Computed values

Experiment gives Ba (Im-3m) a work function of 2.48 eV (polycrystal, photoelectric).
Q: What does DFT-r2SCAN give for the bcc barium metal(310) surface?
A: The work function Φ is 2.28 eV.

Q: What does DFT-r2SCAN give for the TiPt5Si(116) surface (I4/mmm)?
A: The work function Φ is 5.22 eV.

Q: What does DFT-r2SCAN give for the Pt3CuAl(010) surface (Cmcm)?
A: The work function Φ is 5.46 eV.

Q: What does DFT-r2SCAN give for the Zr3Be2Si2Bi2(0001) surface (P-3m1)?
A: The work function Φ is 4.62 eV.

Task: estimate the DFT-r2SCAN result for the (0001) surface of Sc2InB3 (P-3m1).
Answer: work function Φ 4.44 eV

Task: estimate the DFT-r2SCAN result for the (112) surface of MnPtSi (Pnma).
Answer: work function Φ 4.68 eV

Task: estimate the r²SCAN+rVV10 result for the cesium monoantimonide(150) surface (Cmcm).
Answer: work function Φ 2.23 eV

Task: estimate the DFT-r2SCAN result for the (10-12) surface of ThOsAlH2 (P63/mmc).
Answer: work function Φ 3.80 eV

Q: What does DFT-PBEsol give for the Rh3In5SiTe(110) surface (Fmm2)?
A: The work function Φ is 4.27 eV.

Task: estimate the DFT-r2SCAN result for the Sc2InSe(10-11) surface (P63/mmc).
Answer: work function Φ 3.63 eV

Q: What does DFT-r2SCAN give for the Y2OsRh(311) surface (Fm-3m)?
A: The work function Φ is 3.16 eV.

Task: estimate the r²SCAN+rVV10 result for the (111) surface of Ba6RuSb2 (Fm-3m).
Answer: work function Φ 2.23 eV

Task: estimate the DFT-r2SCAN result for the (001) surface of MoPt2 (Immm).
Answer: work function Φ 5.47 eV

Q: What does DFT-r2SCAN give for the ScTi6Ru7(8-3-52) surface (R-3)?
A: The work function Φ is 3.67 eV.

Task: estimate the DFT-r2SCAN result for the (12-32) surface of Zr2Fe3Co (R-3m).
Answer: work function Φ 3.74 eV

Task: estimate the DFT-r2SCAN result for the Mn2FeRh3(10-10) surface (P-3m1).
Answer: work function Φ 4.17 eV

Q: What does DFT-r2SCAN give for the TiFe4Co4(332) surface (I4/mmm)?
A: The work function Φ is 4.12 eV.

Q: What does r²SCAN+rVV10 give for the (10-2) surface of Y4C7 (P21/c)?
A: The work function Φ is 3.42 eV.

Task: estimate the DFT-PBEsol result for the BaCuGe(11-24) surface (P63/mmc).
Answer: work function Φ 3.02 eV

Q: What does DFT-r2SCAN give for the Zr2IrAu3(010) surface (Amm2)?
A: The work function Φ is 4.46 eV.

Q: What does DFT-r2SCAN give for the (0001) surface of Ti5C4O2 (R-3m)?
A: The work function Φ is 5.98 eV.

Task: estimate the DFT-r2SCAN result for the (112) surface of Ti2IrPd2 (I4/mmm).
Answer: work function Φ 4.03 eV

Task: estimate the DFT-r2SCAN result for the TiPt2(110) surface (Immm).
Answer: work function Φ 4.72 eV

Q: What does DFT-r2SCAN give for the Co2WAl(111) surface (Fm-3m)?
A: The work function Φ is 4.50 eV.

Task: estimate the DFT-r2SCAN result for the VOs(211) surface (Pm-3m).
Answer: work function Φ 4.15 eV

Q: What does DFT-r2SCAN give for the antiperovskite La3AlN(211) surface?
A: The work function Φ is 2.51 eV.

Q: What does DFT-r2SCAN give for the (203) surface of CoPdPt2 (P4/mmm)?
A: The work function Φ is 5.10 eV.

Task: estimate the DFT-r2SCAN result for the Hf4MnOs2Ir(112) surface (P4/mmm) (ISPIN = 1).
Answer: work function Φ 4.49 eV

Q: What does DFT-r2SCAN give for the V5B12(01-15) surface (R-3m)?
A: The work function Φ is 5.06 eV.

Task: estimate the DFT-r2SCAN result for the (11-23) surface of Hf3O (R-3c).
Answer: work function Φ 3.88 eV

Q: What does DFT-r2SCAN give for the Ti2CO(101) surface (I41/amd)?
A: The work function Φ is 2.07 eV.

Q: What does r²SCAN+rVV10 give for the cubic antiperovskite Ba3SnO(210) surface?
A: The work function Φ is 2.41 eV.